Computed values

| crystal | case | functional | remark | electronic part (gas phase) of the Gibbs activation barrier at 25 °C [kJ mol⁻¹] | implicit-solvent correction to the activation free energy at 25 °C [kJ mol⁻¹] | zero-point component ΔE$_{ZPE}$ of the Gibbs activation energy at 25 °C [kJ mol⁻¹] | thermal enthalpy correction to ΔG‡ (excluding ZPE) at 25 °C [kJ mol⁻¹] | ΔG‡ − ΔH‡ at 25 °C (entropic term, −TΔS‡) [kJ mol⁻¹] |
|---|---|---|---|---|---|---|---|---|
| the aqueous cleavage of the Si-O bond of Si(OH)2F-OSiH3 (a cluster model of SiO2) by H3PO4 with H3O⁺ | 3 further explicit waters, etchant at 1 mol/L, its parts already together, associative path | ωB97M-V/SMD//B3LYP-D4 | this method missed its lab check | 1.5 | -10.7 | 12.9 | -5.1 | 66.5 |
| neutral hydrolysis of the B-F bond of [B(OH)$_2$F-F]⁻ in water | 3 further explicit waters, in pure water, dissociative path | ωB97M-V/SMD//B3LYP-D4 | this method missed its lab check | -54.9 | 61.7 | 8.5 | -2.1 | 44.9 |
| Si-N cleavage reaction in the SiN_x wet etch by aqueous HF (model cluster Si(NHSiH$_3$)$_2$(OH)-NHSiH$_3$) | with 3 extra explicit water molecules and 1 M etchant, via an associative route | ωB97M-V/SMD//B3LYP-D4 | this method missed its lab check; ωB97M-V's Si-N barriers are far below those from measured etch rates | -9.8 | -10.7 | 14.5 | 0.5 | 50.8 |
| aqueous cleavage of the Si-O bond of Si(OH)3-OB(OH)3⁻ (a cluster model of borosilicate glass) by HF with H3O⁺ | 3 extra explicit H2O, [preassociated etchant] = 1 M, associative mechanism | ωB97M-V/SMD//B3LYP-D4 | this method missed its lab check | 64.3 | -20.8 | 3.1 | -2.9 | 6.4 |
| the aqueous cleavage of the Si-H bond of Si(GeH3)F2-H (a cluster model of SiGe) by F⁻ | 3 further explicit waters, etchant at 1 mol/L, associative path | ωB97M-V/SMD//B3LYP-D4 | this method missed its lab check | 138.2 | -54.3 | -10.6 | -6.9 | 14.6 |
| OH⁻ attack on a SiH$_2$(GeH$_3$)-GeH$_3$ cluster representing SiGe with Si–Ge bond rupture in aqueous medium | with 3 extra explicit water molecules and 1 M etchant, via an associative route | ωB97M-V/SMD//B3LYP-D4 | this method missed its lab check; ωB97M-V's barriers for Ge and SiGe are far above those from measured etch rates | -85.9 | 69.3 | 12.3 | -3.1 | 59.2 |
| Si-N cleavage reaction in the SiN_x wet etch by aqueous H$_3$PO$_4$ (model cluster Si(OH)$_3$-NH$_2$) | with 3 extra explicit water molecules and 1 M etchant, via an associative route | ωB97M-V/SMD//B3LYP-D4 | this method missed its lab check; ωB97M-V's Si-N barriers are far below those from measured etch rates | -22.7 | 58.5 | -9.0 | 0.5 | -1.0 |
| aqueous cleavage of the P-O bond of PO(OH)2-OSi(OH)3 (a cluster model of phosphosilicate glass) by HF with H3O⁺ | 3 extra explicit H2O, [preassociated etchant] = 1 M, associative mechanism | ωB97M-V/SMD//B3LYP-D4 | this method missed its lab check | -59.8 | 80.3 | 14.7 | -2.0 | 60.3 |
| HCl-mediated In–P bond scission in the InP model cluster In(OH)$_2$(H$_2$O)-PH$_2$ in water | route starting with metal binding of the new group, in 1 M pre-associated etchant with 3 extra explicit solvent waters | ωB97M-V/SMD//B3LYP-D4 | this method missed its lab check; the metal has fewer neighbors than in many solids, so may react far more easily than its film; the metal may hold too few waters; ωB97M-V's barriers on metals are below measured ones | 117.6 | -17.7 | -11.7 | -3.8 | 9.6 |
| aqueous reaction in which F⁻ breaks the Ge-Ge bond of the Ge model cluster GeH$_2$F-GeH$_3$ | adduct-free direct pathway, 1 M etchant, 3 added explicit waters | ωB97M-V/SMD//B3LYP-D4 | this method missed its lab check; ωB97M-V's barriers for Ge and SiGe are far above those from measured etch rates | -20.4 | 86.3 | -0.1 | -4.9 | 65.8 |
| aqueous oxidation of the Si-H bond of Si(OSiH3)3-H (a cluster model of silicon's native oxide) by H2O2 with F⁻ | 3 extra waters included explicitly, relative to the preassociated etchant at 1 M, multistep oxidation path | ωB97M-V/SMD//B3LYP-D4 | this method missed its lab check; probably too high, as this functional overestimates saddles with a long O-O bond | -4.3 | 64.7 | -5.3 | -2.5 | 61.4 |
| the aqueous cleavage of the In-O bond of In(OH)2(H2O)-OIn(OH)2(H2O) (a cluster model of In2O3) by H2SO4 | 3 further explicit waters, etchant at 1 mol/L, its parts already together, a path on which the metal first binds the new group | ωB97M-V/SMD//B3LYP-D4 | this method missed its lab check; the metal has fewer neighbors than in many solids, so may react far more easily than its film; the metal may hold too few waters; ωB97M-V's barriers on metals are below measured ones; forms with a further bridge, which can be much lower, were left out | 82.8 | -19.0 | -4.8 | -2.6 | 4.5 |
| neutral aqueous hydrolysis of GeH$_2$(OH)–SnH$_3$ (a cluster mimicking GeSn) at the Ge–Sn bond | 3 additional explicit water molecules, pure water, direct pathway without an adduct | ωB97M-V/SMD//B3LYP-D4 | this method missed its lab check | 181.1 | -96.7 | -2.8 | 0.6 | 38.0 |
| attack of aqueous F⁻, accompanied by NH$_4$⁺, on SiGe (modeled by the Si(GeH$_3$)(OH)$_2$-GeH$_3$ cluster) with rupture of the Si–Ge bond | 3 extra explicit H2O, [preassociated etchant] = 1 M, associative mechanism | ωB97M-V/SMD//B3LYP-D4 | this method missed its lab check; ωB97M-V's barriers for Ge and SiGe are far above those from measured etch rates | -54.1 | 20.9 | 10.9 | -1.2 | 58.6 |
| Si-Si bond scission by HF$_2$⁻(aq) across the SiH-Si dimer of the H-passivated Si9 cage cut from Si(100) to model silicon | with 3 extra explicit water molecules and 1 M etchant, via an associative route | ωB97M-V/SMD//B3LYP-D4 | this method missed its lab check | -31.4 | 65.0 | -8.3 | 6.2 | 42.0 |
| aqueous cleavage of the Si-N bond of Si(SiH3)(NH2)2-NHSiH3 (a cluster model of silicon-rich nitride) by HF with H3O⁺ | 3 extra explicit H2O, [preassociated etchant] = 1 M, associative mechanism | ωB97M-V/SMD//B3LYP-D4 | this method missed its lab check; probably overstates the barrier, as another protonated group would leave first; ωB97M-V's Si-N barriers are far below those from measured etch rates | 51.6 | -12.5 | -9.1 | -4.8 | 10.2 |
| OH⁻ attack on an Y(OH)$_2$(H$_2$O)-OY(OH)$_2$(H$_2$O) cluster representing Y$_2$O$_3$ with Y–O bond rupture in aqueous medium | hydrolysis reaction, 3 additional explicit waters, etchant concentration 1 mol/L | ωB97M-V/SMD//B3LYP-D4 | this method missed its lab check; the metal has fewer neighbors than in many solids, so may react far more easily than its film; the metal may hold too few waters; ωB97M-V's barriers on metals are below measured ones; forms with a further bridge, which can be much lower, were left out | 54.4 | -12.6 | -4.3 | -1.1 | 1.5 |
| aqueous cleavage of the Sn-O bond of Sn(OH)3-OGa(OH)2(H2O) (a cluster model of an oxide of In, Ga, Zn or Sn, such as IGZO or ITO) by OH⁻ | hydrolysis reaction, 3 additional explicit waters, etchant concentration 1 mol/L | ωB97M-V/SMD//B3LYP-D4 | this method missed its lab check; the metal has fewer neighbors than in many solids, so may react far more easily than its film; the metal may hold too few waters; ωB97M-V's barriers on metals are below measured ones; forms with a further bridge, which can be much lower, were left out | 50.6 | -9.4 | 1.5 | -3.1 | 6.3 |
| nucleophilic cleavage of the Si–Br bond in SiH$_2$(SiH$_3$)–Br (a cluster model for Si following a halogen etch) by the F⁻ anion in aqueous media | with 3 extra explicit water molecules and 1 M etchant, via an associative route | ωB97M-V/SMD//B3LYP-D4 | this method missed its lab check; rough, as its top isn't a saddle | -58.1 | 33.9 | 5.1 | 1.5 | 48.3 |
| HF$_2$⁻ attack on the phosphosilicate glass (PSG) model cluster PO(OH)$_2$-OPO(OH)$_2$ in water with rupture of the P–O bond | with 3 extra explicit water molecules and 1 M etchant, via an associative route | ωB97M-V/SMD//B3LYP-D4 | this method missed its lab check | 44.6 | 34.1 | 5.1 | -0.3 | 0.6 |
| H$_3$PO$_4$-mediated Si–N bond scission in the SiCN model cluster Si(CH$_3$)(OH)$_2$-NHSiH$_3$ in water | with 3 extra explicit water molecules and 1 M etchant, via an associative route | ωB97M-V/SMD//B3LYP-D4 | this method missed its lab check; ωB97M-V's Si-N barriers are far below those from measured etch rates | -74.4 | 40.1 | 16.5 | -4.5 | 65.9 |
| Hf-O bond-breaking reaction in wet etching of Hf silicate by aqueous HCl (cluster model HfF$_3$-OSi(OH)$_3$) | route starting with metal binding of the new group, in 1 M pre-associated etchant with 3 extra explicit solvent waters | ωB97M-V/SMD//B3LYP-D4 | this method missed its lab check; the metal has fewer neighbors than in many solids, so may react far more easily than its film; the metal may hold too few waters; ωB97M-V's barriers on metals are below measured ones; forms with a further bridge, which can be much lower, were left out | 78.4 | -57.4 | 0.2 | -1.5 | 4.4 |
| the aqueous cleavage of the Ge-O bond of Ge(GeH3)3-OH (a cluster model of germanium) by HF | 3 further explicit waters, etchant at 1 mol/L, direct path with no adduct | ωB97M-V/SMD//B3LYP-D4 | this method missed its lab check | 43.0 | -27.2 | 1.6 | -2.9 | 59.9 |
| HF-induced splitting of Si(OSiH$_3$)(OH)$_2$-OSiH$_3$ (SiO$_2$ model cluster) at its Si–O bond with H$_3$O⁺ as co-reactant under aqueous conditions | 3 extra explicit H2O, [preassociated etchant] = 1 M, associative mechanism | ωB97M-V/SMD//B3LYP-D4 | this method missed its lab check | -41.8 | 28.4 | 17.5 | -4.7 | 68.2 |
| Si–O scission by HF(aq) + H$_3$O⁺(aq) in the Si(OH)$_3$-OGe(OH)$_3$ cluster representing the oxide of SiGe | 3 extra explicit H2O, [preassociated etchant] = 1 M, associative mechanism | ωB97M-V/SMD//B3LYP-D4 | this method missed its lab check | -91.0 | 60.2 | 22.1 | -6.4 | 71.9 |
| water attack facilitated by NH$_3$(aq) on the SiN_x model cluster Si(NHSiH$_3$)$_2$F-NHSiH$_3$ with rupture of the Si–N bond | with 3 extra explicit water molecules and 1 M etchant, via an associative route | ωB97M-V/SMD//B3LYP-D4 | this method missed its lab check; a lower path may exist; ωB97M-V's Si-N barriers are far below those from measured etch rates | -16.8 | 6.1 | 6.5 | 1.3 | 51.9 |
| the aqueous cleavage of the Si-Ge bond of SiH2(GeH3)-GeH3 (a cluster model of SiGe) by HF | 3 further explicit waters, etchant at 1 mol/L, associative path | ωB97M-V/SMD//B3LYP-D4 | this method missed its lab check; ωB97M-V's barriers for Ge and SiGe are far above those from measured etch rates | 126.8 | -80.9 | 1.4 | 3.7 | 40.2 |
| aqueous cleavage of the Si-Si bond of SiH(OH)-SiH2 in the ring SiH(OH)(SiH2)3 (a cluster model of amorphous silicon) by OH⁻ | with 3 extra explicit water molecules and 1 M etchant, via an associative route | ωB97M-V/SMD//B3LYP-D4 | this method missed its lab check | 27.6 | 8.1 | 2.2 | -5.2 | 14.9 |
| Si-O scission by HF with HOAc (aqueous, SiO$_2$ modeled as the cluster Si(OSiH$_3$)$_3$-OH) | 3 extra explicit H2O, [preassociated etchant] = 1 M, associative mechanism | ωB97M-V/SMD//B3LYP-D4 | this method missed its lab check | -26.1 | -2.2 | 14.3 | -5.4 | 72.0 |
| HF-mediated In–Sb bond scission in the InSb model cluster InCl$_2$(H$_2$O)-SbH$_2$ in water | extra explicit waters: 3, etchant: 1 M, path: new group binds to the metal first | ωB97M-V/SMD//B3LYP-D4 | this method missed its lab check; the metal has fewer neighbors than in many solids, so may react far more easily than its film; the metal may hold too few waters; ωB97M-V's barriers on metals are below measured ones | 51.3 | -0.1 | -3.1 | 0.5 | 52.0 |
| Si–O bond cleavage in the silicon oxynitride cluster model Si(OSiH$_3$)$_2$(NH$_2$)-OSiH$_3$ by HF together with H$_3$O⁺ in aqueous solution | 3 extra explicit H2O, [preassociated etchant] = 1 M, associative mechanism | ωB97M-V/SMD//B3LYP-D4 | this method missed its lab check; probably overstates the barrier, as another protonated group would leave first | 28.3 | 12.6 | -3.2 | -0.3 | 1.5 |
| aqueous cleavage of the Si-O bond of Si(CH3)2-O in the ring Si(CH3)2O(SiH2O)2 (a cluster model of a low-k organosilicate) by water | 3 additional explicit water molecules, pure water, direct pathway without an adduct | ωB97M-V/SMD//B3LYP-D4 | this method missed its lab check | 149.9 | -63.7 | 0.0 | -0.7 | 46.0 |